HgB2TiO6 in No. 148 by GW (G0W0@PBEsol) -> calculated band gap 3.85 eV
Ta5NbN3 in No. 8 by GGA-PBE -> energy of formation -0.92 eV/atom
2H-tungsten telluride by DFT-LDA -> energy of formation -0.12 eV/atom; vs measured: WTe2 (Pmn21): formation enthalpy -38 kJ/mol (single crystal, 298.15 K, fluorine combustion calorimetry)
Na2LiS3 in No. 38, +2% biaxial strain in the (001) plane by HSE06 hybrid DFT -> calculated band gap 1.66 eV
PbPt2S2Te in P-4m2 by PET-OMAD-S (machine-learned potential) -> elastic constant C44 5.46 GPa
Sc2AlN3 in No. 12 by PET-MAD-S 1.6 (machine-learned potential) -> bulk modulus 207 GPa
CdI2-type magnesium iodide, +1.2% biaxial strain in the (0001) plane by PBE+D3(BJ) (remark: without LO-TO splitting) -> top optical phonon 259 cm-1
ZrWCB in R3m, +1.5% shear strain between [0001] and [1-100] by GGA-PBE -> density of states within about 0.2 eV of the Fermi level 0.403 states/eV per atom, mean Fermi velocity 4.490 10⁵ m/s, energy relative to the unstrained cell 1.733 meV/atom, shear stress 3.059 GPa
Sc2In3AlN6 in Pmm2, at 4 GPa by GGA-PBEsol -> longest distance from Sc to its first shell of neighbours 2.266 Å, change in volume -1.911 %
CuVOTe in P4/nmm by GGA-PBEsol -> volume 15.2 Å³/atom
Y3Ga2N5 in No. 12 by GGA-PBEsol -> density 6.139 g/cm³, mean distance to the nearest neighbour 2.098 Å, lattice constant a 10.14 Å, lattice constant b 4.762 Å, lattice constant c 6.893 Å, β of the conventional cell 129.3 °
CsHf2P2 in No. 139 by PET-OMat-S (machine-learned potential) -> volume 30.7 Å³/atom
Ni2RhAl3 in No. 123, on the lattice of Ir2RhAl3 by GGA-PBE -> resistivity times mean free path, ρλ (along c) 10.47 10⁻¹⁶ Ω m²
α-AlF3 in R-3c by GW (G0W0@PBE) -> calculated band gap 12.16 eV; vs measured: band gap 11.0 eV (approximate value)
AuGaNI in R3m by DFT-LDA (remark: doubtful: it relaxed to a cell whose proportions differ from the given one's by over 8%) -> volume 19.2 Å³/atom
IrCo2Ag in No. 123 by GGA-PBEsol -> density of states within about 0.2 eV of the Fermi level 1.183 states/eV per atom, mean Fermi velocity 3.222 10⁵ m/s, spin polarisation near the Fermi level -53.15 %, largest spin moment on one atom 1.827 μB
ZnAl2S2Se2 in No. 35 by HSEsol -> calculated band gap 3.00 eV
silicon diselenide in No. 122 by GGA-PBEsol -> lowest optical phonon at the zone centre (negative if imaginary) 65.05 cm⁻¹, mean electronic relative permittivity 6.838, long-wavelength refractive index (mean over directions) 2.615, birefringence (extraordinary less ordinary index) 0.021
ordered Ge1.5Si1.5N4 in No. 44, +2.25% biaxial strain in the (100) plane, other dimensions held by GGA-PBE -> hole mass (harmonic mean over directions) 0.783 m_e, energy relative to the unstrained cell 17.93 meV/atom, mean in-plane stress, positive in tension 13.20 GPa
PtSSe in No. 12 by r2SCAN+rVV10 (remark: doubtful) -> density of states within about 0.2 eV of the Fermi level 0.106 states/eV per atom
SrAl2TiO6 in No. 44, -3% biaxial strain in the (010) plane by MACE-MPA-0 (machine-learned potential) -> volume 10.1 Å³/atom
Ga4Al2P3As3 in No. 8, +2% uniaxial strain along [010] by PET-OMat-S (machine-learned potential) -> volume 22.5 Å³/atom
ordered Sc0.5In0.5N in No. 166, +4.5% uniaxial strain along [1-100] by r2SCAN meta-GGA (remark: doubtful: it includes the strain energy of another functional's geometry) -> energy relative to the unstrained cell 30.55 meV/atom
IrCoNiSi6 in No. 107, +1.5% biaxial strain in the (001) plane by GGA-PBE -> density of states within about 0.2 eV of the Fermi level 0.285 states/eV per atom, energy relative to the unstrained cell 2.734 meV/atom, mean in-plane stress, positive in tension 2.126 GPa